Y3Mg4In7Sn4N18 (P3), temperature: 300, grain: 50
functional: Boltzmann equation in PET-MAD, on a structure that the potential relaxed and DFT didn't
average lattice thermal conductivity at 300 K for a grain size of 50 nm (BTE, machine-learning potential): 4.78 W/mK

YbBe2P2 (P-3m1), temperature: 300, grain: 50
functional: Boltzmann equation in PET-OMat, on a structure that the potential relaxed and DFT didn't
average lattice thermal conductivity at 300 K for a grain size of 50 nm (BTE, machine-learning potential): 6.75 W/mK

Zn2W3O8 (P63mc), temperature: 300, grain: 50
functional: Boltzmann equation in PET-MAD, on a structure that the potential relaxed and DFT didn't
average lattice thermal conductivity at 300 K for a grain size of 50 nm (BTE, machine-learning potential): 4.71 W/mK

CaZn2P2 (P-3m1), temperature: 300, grain: 50
functional: Boltzmann equation in PET-MAD, on a structure that the potential relaxed and DFT didn't
average lattice thermal conductivity at 300 K for a grain size of 50 nm (BTE, machine-learning potential): 3.55 W/mK

FeIn3O6 (Ia-3), temperature: 300, grain: 50
functional: Boltzmann equation in PET-OMat, on a structure that the potential relaxed and DFT didn't
average lattice thermal conductivity at 300 K for a grain size of 50 nm (BTE, machine-learning potential): 3.47 W/mK